With rev-vdW-DF2, we obtain for a (101)-oriented slab of AuBi2Y (about 8 Å thick ({112} on the underlying tetragonal axes), with Sb for the outermost Bi) a workfunction of 4.41 eV.

Calculations on an InPd2Tb2(100) slab (P4/mbm, #127) (3.8 Å film) with GGA-PBEsol yield a workfunction of 2.96 eV.

With GGA-PBEsol, we obtain for a MoN3Ta2(10-10) slab (P-62m, #189) (13.4 Å film) a workfunction of 4.63 eV.

With HSE, we obtain for a (11-20) film of PdAgSn2 (about 10 Å thick, with Bi for the outermost Sn) a workfunction of 4.36 eV.

With r²SCAN, we obtain for a PdRhYZn(110) slab (F-43m, #216) (9.1 Å film) a workfunction of 3.46 eV.

Calculations on an Al2Nb3(100) slab (P4/mbm, #127) (13.9 Å film) with GGA-PBEsol yield a workfunction of 4.29 eV.

With HISS, we obtain for an Al2OY6(111) slab (Fm-3m, #225) (21.8 Å film) a workfunction of 3.62 eV.

Calculations on the (10-10) surface of Zr3Rh2PdAl3 (P-62m) (12.3 Å film) with rev-vdW-DF2 yield a workfunction of 4.12 eV.

Calculations on an InLaPdPt(11-20) slab (R3m, #160) (6.9 Å film) with HSE yield a workfunction of 3.45 eV.

Calculations on a neutral Ta-on-Co antisite defect in a sheet of Co2PdSe12Ta4 (38-atom cell) with r²SCAN (remark: doubtful) yield a workfunction of 4.94 eV.

With HISS, we obtain for an AlLaPtSi2(100) slab (I4mm, #107) (13.0 Å film) a workfunction of 3.99 eV.

Calculations on the (100) surface of Zr2Ti2BiSb (I4mm) (6.0 Å film) with GGA-PBEsol yield a workfunction of 3.77 eV.

Calculations on an Ag2CSc2(10-11) slab (R-3m, #166) (11.2 Å film) with r2SCAN+rVV10 (remark: doubtful: the cells may differ in a second way, such as a distortion that only some of them made, so their differences needn't come from the stated change) yield a workfunction of 2.98 eV.

With optB88-vdW, we obtain for the (010) surface of Ba6O5F (C2/m) (11.6 Å film) a workfunction of 0.42 eV.

Calculations on the (001) surface of Y3Te2S2 (C2/m) (14.4 Å film) with GGA-PBEsol yield a workfunction of 4.29 eV.

With r²SCAN, we obtain for an Al2V5(100) slab (C2/m, #12) (13.7 Å film) a workfunction of 3.96 eV.

With GGA-PBEsol, we obtain for an AuGeZr4(101) slab (P4/mcc, #124) (8.4 Å film) a workfunction of 3.71 eV.

Calculations on a (0001)-oriented slab of calcium metal (Ca) (about 13 Å thick, with La for the outermost Ca) with GGA-PBEsol yield a workfunction of 2.98 eV.

Calculations on the (110) surface of Au4Cu5Zn (C2/m) (11.2 Å film) with GGA-PBEsol yield a workfunction of 4.83 eV.

Calculations on the (001) surface of Pt6Pd5Ga (Immm) (5.8 Å film) with DFT-LDA yield a workfunction of 5.55 eV.

Calculations on a Cu2LaY(110) slab (Fm-3m, #225) (7.5 Å film) with r²SCAN yield a workfunction of 3.00 eV.

With r2SCAN+SOC, we obtain for the (110) surface of Y3PdAg2 (P4/mmm) (10.0 Å film) a workfunction of 3.27 eV.

With GGA-PBEsol, we obtain for a BaCo4P4Y(101) slab (P4/mmm, #123) (7.0 Å film) a workfunction of 4.40 eV.

Calculations on a Ge6Ta2W(001) slab (C222, #21) (13.4 Å film) with SCAN+rVV10 yield a workfunction of 4.40 eV.

With r2SCAN+rVV10, we obtain for the (101) surface of Ru2NiAl3 (P4/mmm) (8.4 Å film) a workfunction of 4.03 eV.

Calculations on the (10-10) surface of Ti5Co7 (P-3m1) (12.4 Å film) with r²SCAN (remark: doubtful) yield a workfunction of 4.09 eV.

With DFT-LDA, we obtain for the (110) surface of Pt4PdZn5 (P4/mmm) (4.0 Å film) a workfunction of 5.15 eV.

With GGA-PBEsol, we obtain for the (100) surface of ZrCoSi (Pnma) (9.6 Å film) a workfunction of 4.77 eV.

Calculations on an AsLa2Se(001) slab (I41/amd, #141) (6.1 Å film) with r2SCAN+SOC (remark: doubtful) yield a workfunction of 2.65 eV.

With r2SCAN+D3(BJ), we obtain for a sheet of Ag2RuBr6 (R-3) (2 layers) a workfunction of 6.22 eV.

Calculations on a Co2Ga5La(010) slab (Immm, #71) (13.7 Å film) with HSE yield a workfunction of 3.93 eV.

With r²SCAN, we obtain for an AgAuMg2(110) slab (Fm-3m, #225) (9.2 Å film) (remark: doubtful) a workfunction of 4.03 eV.